Simulation summary

formula; symmetry; case; theory; remark; result
ReAsBr; #187; in the RePBr lattice; rVV10; -; "average nearest-neighbour interatomic distance 2.609 Å; average of the 3 shortest interatomic distances from the As site 2.541 Å"
ordered GeSe0.25S0.75; #221; -; DFT (PBEsol); doubtful; average nearest-neighbour interatomic distance 2.699 Å
ordered W0.5Mo0.5Te2; -; 2D slab, uniaxial Δa/a0 = +6% at fixed transverse dimensions, with a the shortest lattice vector; DFT (PBE); -; "average nearest-neighbour interatomic distance 2.728 Å; vertical height h between the lowest and highest atoms 3.538 Å; minimum first-shell coordination distance d_min of Te 2.728 Å; maximum first-shell bond length around tellurium 2.768 Å"
ordered Sn0.5Ge0.25Si0.25; #25; -2.25% strain along [100], no Poisson relaxation; DFT (PBE); -; "average nearest-neighbour interatomic distance 2.564 Å; minimum first-shell coordination distance d_min of Si 2.487 Å; maximum first-shell bond length around silicon 2.621 Å"